Computed values

formula; space group; case; theory; remark; result
Nb9O21(PO4); I-4; Mo on Nb's site, site 8g at 0.11 0.22 -0.01; r²SCAN with HSE06 band edges; "further charges may be stable; By its imaginary polar vibration the perfect crystal would distort at 0 K, and these numbers are for the undistorted form"; transition level below conduction band (+1/0) 0.87 eV
yttrium monosilicate (Y2SiO5); P2_1/c, no. 14; point defect Si(i); r²SCAN with HSE06 band edges; further charges may be stable; transition level below conduction band (-2/-3) 0.48 eV
strontium titanium oxide (SrTiO3); R-3c, no. 167; point defect Ti(Sr); DD-RSH-CAM; "further charges may be stable; By its imaginary polar vibration the perfect crystal would distort at 0 K, and these numbers are for the undistorted form"; transition level below conduction band (+2/+1) 1.49 eV
VSr2N3; C2/c, no. 15; point defect Mo(V); r²SCAN with HSE06 band edges; further charges may be stable; transition level below conduction band (+1/0) 0.16 eV
β-tantalum oxide nitride; P2_1/c, no. 14; point defect N(i); r²SCAN with HSE06 band edges; further charges may be stable; transition level below conduction band (-1/-3) 0.24 eV
tungstic oxide (WO3); P-42_1m, no. 113; point defect Cu(i); r²SCAN with HSE06 band edges; The perfect crystal gains by a distortion that a defect or a carrier set off in another calculation, so it is probably unstable at 0 K, and these numbers are for the undistorted form; "transition level below conduction band (+2/+1) 0.42 eV; transition level above valence band (+1/0) 2.47 eV"
GaNbO4; C2/m; Cl on O's site, site 4i at 0.14 0 0.02; r²SCAN with HSE06 band edges; -; transition level below conduction band (+1/0) 0.95 eV
Ta6Sr3Si4O26; P-62m, no. 189; point defect Fe(Ta); r²SCAN with HSE06 band edges; further charges may be stable; transition level below conduction band (-2/-3) 0.42 eV
W2Ba3O9; R-3c, no. 167; vanadium on the tungsten site; r²SCAN with HSE06 band edges; further charges may be stable; transition level below conduction band (-1/-2) 0.52 eV
SrIn2O4; Pnma; Co on In's site, site 4c at 0.08 0.25 0.89; r²SCAN with HSE06 band edges; further charges may be stable; transition level below conduction band (0/-1) 0.74 eV
GaAl3Sb4; P-43m; Sb on Ga's site; DD-RSH-CAM; further charges may be stable; transition level below conduction band (+1/0) 0.37 eV
pseudobrookite-type magnesium dititanate; -; point defect Nb(Ti); r²SCAN with HSE06 band edges; further charges may be stable; transition level below conduction band (+1/0) 0.39 eV
InNbO4; P2/c; Cl on O's site, site 4g at 0.24 0.12 0.6; r²SCAN with HSE06 band edges; -; transition level below conduction band (+1/0) 0.79 eV
indium sesquioxide (In2O3); Pbcn, no. 60; vanadium on the indium site; r²SCAN with HSE06 band edges; further charges may be stable; transition level below conduction band (+2/+1) 0.57 eV
VZn2N3; Cmc2_1, no. 36; point defect Ni(Zn); r²SCAN with HSE06 band edges; further charges may be stable; transition level below conduction band (0/-1) 0.22 eV
Zn3MgO4; Cm, no. 8; point defect O(i); r²SCAN with HSE06 band edges; further charges may be stable; transition level below conduction band (0/-2) 0.54 eV